{"compound": "orthorhombic Ba2SrTi3O9 (barium strontium titanium oxide)", "space_group": "Pmm2", "system": "+2% uniaxial strain parallel to [010]", "method": "rigid-ion Morse (force field)", "remark": "doubtful", "strain energy per atom [meV atom⁻¹]": 2.094, "uniaxial stress σ (positive in tension) [GPa]": 2.619}
{"compound": "tetragonal LaMnCuGe2 (lanthanum manganese copper germanide)", "space_group": "I-4m2", "method": "PET-OMat-S (machine-learned potential)", "enthalpy of formation [eV per atom]": -0.51}
{"compound": "orthorhombic WSnS4 (tungsten tin sulfide)", "space_group": "Imma", "system": "+1% uniaxial strain parallel to [010]", "method": "PBEsol", "volume [Å³ per atom]": 22.4}
{"compound": "rhombohedral Fe3Au3O8 (iron gold oxide)", "space_group": "R32", "system": "under biaxial strain of -2% in the (0001) plane", "method": "PBE", "net spin moment [μB/atom]": 0.57}
{"compound": "tetragonal SnSb (tin antimonide)", "space_group": "P4/mmm", "system": "+1.5% uniaxial strain parallel to [110]", "method": "PBE+D3(BJ)", "remark": "doubtful", "Fermi-surface average of vF [10⁵ m/s]": 11.87}
{"compound": "tetragonal BaMnAsBi", "space_group": "I4/mmm", "method": "PET-OMat-S (machine-learned potential)", "remark": "without LO-TO splitting", "highest-frequency Γ mode without LO–TO splitting [1/cm]": 200}
{"compound": "orthorhombic GePbCSn", "space_group": "Pmm2", "method": "PET-OMat-S (machine-learned potential)", "remark": "without LO-TO splitting", "highest-frequency Γ mode without LO–TO splitting [1/cm]": 498}
{"compound": "TiVO4", "space_group": "I-4m2", "system": "-1.2% biaxial strain in the (110) plane", "method": "PBEsol", "net spin moment [μB/atom]": 0.15}
{"compound": "trigonal Li2SnN2 (lithium tin nitride)", "space_group": "P-3m1", "method": "PBEsol", "lowest zone-center optical phonon frequency (negative if imaginary) [1/cm]": 255.1, "mean high-frequency relative permittivity": 6.271, "directionally averaged long-wavelength refractive index": 2.504, "Δn (ne − no)": -0.306}
{"compound": "GaPb", "space_group": "C2/m", "method": "PBE+D3", "remark": "doubtful: it includes the strain energy of another functional's geometry", "enthalpy of formation [eV per atom]": 0.03}
{"compound": "Pb2AlNbO6", "space_group": "P4/mmm", "system": "+1.5% biaxial strain in the (001) plane", "method": "HSE06@PBE", "calculated Eg [eV]": 2.21}
{"compound": "cubic SnSi3C4", "space_group": "P-43m", "system": "-1.2% uniaxial strain parallel to [111]", "method": "MACE-MPA-0 (machine-learned potential)", "volume [Å³ per atom]": 11.7}